Computed values

Within DFT (PBEsol), PbFCl-type NdSF is found to have a magnetic moment of 1.00 μB per atom.

A neutral Ga vacancy (V<sub>Ga</sub>) (site 1 of 3) in Ga<sub>3</sub>B<sub>2</sub>P<sub>5</sub> in R3m (30-atom supercell) was studied in r2SCAN meta-GGA, where its mean outward shift of the defect site's first shell of neighbours equals -0.266 Å and its largest shift of a host atom equals 0.287 Å.